Q: What does GGA-PBEsol give for a Hf substitutional on Ga next to a Ga vacancy (Hf_Ga–V_Ga) in zinc-blende gallium(III) arsenide [F-43m] (most stable configuration on the diffusion path) (remark: a rival form or path lies close; the same calculation in r2SCAN missed its lab check)?
A: The Ω_rel for q = -2 with EF at the valence-band maximum is -9.7 Å3 and the charge-state -2 relaxation volume, Fermi level pinned to the conduction band edge is -43.9 Å3.

Task: estimate the r2SCAN ΔSCF result for a Mg substitutional on Ti next to a Nb substitutional on Ti (Mg_Ti–Nb_Ti) in antiferrodistortive strontium titanium oxide (charge -1, atom: O with 1 Nb at 1.90 Å, 1 Mg at 2.01 Å and 4 Sr at 2.64 to 2.94 Å, 1.9 Å from the defect) (remark: such values missed their lab check).
Answer: O 1s core-level shift relative to the same site in the perfect crystal 0.17 eV, O 1s core-level shift with respect to the site-averaged pristine bulk value 0.16 eV, O 1s BE shift due to initial-state effects, relative to the same lattice site in the pristine bulk -0.04 eV and core-hole screening component of the oxygen 1s XPS chemical shift vs. the same crystallographic site in the defect-free crystal 0.21 eV

Task: estimate the r²SCAN result for interstitial B (B_i) in hexagonal tantalum disilicide (TaSi2) [P6222] (lowest-energy site, B coordinated by 4 Si and 4 Ta) (remark: rough, from a coarse k-mesh).
Answer: Ω_rel 5.8 Å3

Q: What does RPBE//rev-vdW-DF2 give for AlH(N(CH3)2)2 adsorbed on Al-terminated Ni2Al3(10-11) (remark: the same calculation in rev-vdW-DF2 missed its lab check on binding energies)?
A: The ΔG_ads (harmonic approximation, 200 °C, 10 Pa) is -0.26 eV, the ΔG_ads (harmonic approximation, 300 °C, 10 Pa) is 0.06 eV and the ΔG_ads (harmonic approximation, 400 °C, 10 Pa) is 0.38 eV.

Task: estimate the rev-vdW-DF2 result for an ordered monolayer of the thiol C6HF5S (R-SH → RS* + ½ H2, R = pentafluorophenyl) on clean Al(111) single-crystal surface (4.15 molecules/nm², 2 per cell) (remark: this kind of calculation missed its lab check; such tilts were far too large).
Answer: average inclination of the tails to the substrate normal 16 °

Task: estimate the LC-ωPBE-D3(BJ)/SMD//B3LYP-D4 result for the aqueous reaction of HF with Si(NH2)2(OH)–NHSiH3 (a molecular model of silicon nitride) to cleave the Si–N linkage (6 additional explicit H₂O, etchant at 1 mol L⁻¹, alternative pathway (associative) rather than the lowest found) (remark: this method missed its lab check; rough, as a constrained structure stands in for a saddle; ωB97M-V's Si-N barriers are far below those from measured etch rates).
Answer: largest free energy barrier at 25 °C measured from the reactants or any preceding minimum 50.1 kJ/mol

Q: What does RPBE on r2SCAN geometries give for vacancy-mediated migration of Na in hexagonal molybdenum phosphide (MoP) [P-6m2] (substitutional on the Mo site, paired with a Mo vacancy, chemical potentials limited by the elemental phases or spontaneous vacancy formation, competing compounds neglected) (remark: the same calculation in r2SCAN missed its lab check; a structure wasn't relaxed in its final electronic state; diffusion in real samples may be far faster)?
A: The activation energy for diffusion including vacancy formation in the molybdenum-rich limit is 5.58 eV and the activation energy for diffusion including vacancy formation in the phosphorus-rich limit is 4.32 eV.

Task: estimate the r2SCAN on HSE06 geometries result for a Cu substitutional on Y (Cu_Y) in cubic yttrium(III) oxide (charge +2, spin 1, on the Y site with 6 O at a mean 2.28 Å, about C1 symmetry, nucleus: O with 1 Cu at 1.90 Å and 3 Y at 2.30 to 2.51 Å, 2.94 Å from the atom with the most spin) (remark: a lower, rearranged state exists).
Answer: ¹⁷O CQ -6.84 MHz and N↑ − N↓ in the atom's Voronoi cell 0.049 electrons

Task: estimate the r2SCAN+rVV10 result for wurtzite Zn0.67Mg0.33O with substitutional Li on 4.17% of cations, charge-compensated by O vacancies on 2.08% of the O sublattice (zero pressure, single Zn30Mg16Li2O47 SQS realization, uniform (no nucleation or domain walls) switching through the layered hexagonal structure).
Answer: V/N_cation at the transition state 22.62 Å3, ratio of lattice constants c/a at the transition state 1.351 and calculated band-gap energy (at the transition state) 2.0 eV

Q: What does rev-vdW-DF2 give for HCOOH adsorbed on Ru(0001) precovered with 1.9 chd per nm² (1.59 nm² cell, chd: 1,3-cyclohexadiene) (remark: this method missed its lab check on clean surfaces)?
A: The adsorption energy E_ads (negative = bound) is -0.78 eV.

Q: What does r2SCAN+rVV10 give for a free-standing (001) film of 6 cation layers cut from monoclinic (P21/c) Hf0.5Zr0.5O2 (Hf and Zr in alternate planes, 2×1 cell, bare, doped with 1 Ge for Hf per 53 Å² cell, dopants in the second cation layer at the face with the lower vacuum level before doping) (remark: not checked against measurements)?
A: The ⟨ECoN⟩ of Ge is 4.9, the average nearest-neighbor bond length of Ge is 1.874 angstrom, the ⟨q_Bader⟩ of Ge is 2.48 e and the change in bond vectors far from the dopant atoms (mean) is 0.02 angstrom.

Task: estimate the r²SCAN result for a Zn atom (neighbours O at 1.94, 2.05, 2.16 and 2.19 Å; H at 1.66 Å; nearest metal In at 3.09 Å; 1.66 Å from the defect) at an O vacancy holding one H (charge -1; as H on metal; the missing O was bonded to 1 In, 1 Ga and 1 Zn; nearest metals Ga at 1.5 Å, In at 1.8 Å, Zn at 2.1 Å, In at 3.6 Å and In at 3.6 Å) in amorphous oxide with a metal composition of In:Ga:Zn = 2:1:1 (remark: not checked against measurements; a learned potential made the glass; it may ionize in a larger cell; metals trap two of the electrons, and in HSE06 such forms are almost never as stable as charge +1; without the cell's charged background, about 0.2 eV higher per unit of positive charge; with the core hole its sign may differ).
Answer: initial-state ΔBE(Zn 1s) vs. the Zn mean in the defect-free film 0.23 eV and initial-state chemical shift of the Zn 1s XPS binding energy from the same atom's defect-free value 0.52 eV